compound	system	theory	remark	result
m-HfO2(-111) surface with mixed hydroxylation, 2.3 bridging and 2.3 terminal OH per nm²	reaction O-H* + O-Hf(NMe2)3* → (O)2Hf(NMe2)2* + HNMe2 (later ligand exchange; following O-H* + Hf(NMe2)4 → O-Hf(NMe2)3* + HNMe2; the grafted Hf is bonded to two O of the surface), slab model with a 1.31 nm² lateral cell	r2SCAN+rVV10	not checked against measurements	net reaction energy to the desorbed, separated products 1.82 eV; ΔEr at the best site identified, products at infinite separation 1.17 eV; ΔEr to the adsorbed product state, prior to desorption 0.64 eV; product desorption energy 1.18 eV
otherwise H-terminated Ge(001)-(2×1)	reaction SiH3* → SiH* + H2(g) (elimination from an adsorbed fragment; the group's H leaves with one of its own H atoms) at the two atoms of one dimer (Ge-SiH3 and Ge-H), slab model with a 2.56 nm² lateral cell	ωB97M-V//r2SCAN+rVV10 with a CCSD(T) cluster correction	not checked against measurements	net reaction energy to the desorbed, separated products 2.09 eV; ΔEr to the adsorbed product state, prior to desorption 2.04 eV; product desorption energy 0.05 eV
the reaction Rh(cyclo[C(CHCH3)CHCHCHCH])(cod)* → Rh(cod)* + cyclo[C(CHCH3)CHCHCHCH]* on Rh(111)	cod: 1,5-cyclooctadiene	rev-vdW-DF2	this method puts whole depositions too far uphill	reaction energy at infinite separation of the adsorbed species -0.70 eV
the reaction SiCl3OC(CH3)(CHC(CH3)(O))* → SiCl2OC(CH3)(CHC(CH3)(O))* + Cl* on Si-terminated MnP-type RhSi(011) (axes b < a < c)	-	RPBE//rev-vdW-DF2	not checked against measurements; a lower, chelated state may have been missed	reaction energy at infinite separation of the adsorbed species -1.01 eV
dissociation of adsorbed TiCl2 into TiCl* and Cl* on Si-terminated C54 TiSi2(111)	-	optB88-vdW//rev-vdW-DF2	this method puts whole depositions too far uphill	reaction energy at infinite separation of the adsorbed species 0.18 eV
amorphous HfAl2O5	reaction Al-O + HF → Al-F + H-O of one molecule with one Al-O bond, at one 1.85 Å bond picked for a low transition state, with the attacked Al bonded to 5 O, and the leaving O to 3 Al at angles of 95° and 125° to the bond	r2SCAN+rVV10	this method missed its lab check on reaction energies; a learned potential made the glass; other bonds change too; the search is unsure in glasses with a metal; the molecule falls apart with no barrier; the attacked bond doesn't fully break	reaction energy ΔE referenced to the isolated molecule and the bare glass, negative if favorable -0.86 eV
bare Si0.5Ge0.5(100) in the p(2×2) buckled-dimer reconstruction	reaction GeCl4 → GeCl3* + Cl*, 1.22 nm² of surface per supercell	optB88-vdW//r2SCAN+rVV10	not checked against measurements; one random arrangement of the alloy	E(adsorbed products) − E(separated reactants), with the surface annealed -3.07 eV
Al(C2H5)F(a) → Al(C2H5)(a) + F(a) on the Al-terminated (110) face of Al3Ta	-	r2SCAN+rVV10//rev-vdW-DF2	this method puts whole depositions too far uphill	reaction energy at infinite separation of the adsorbed species 0.75 eV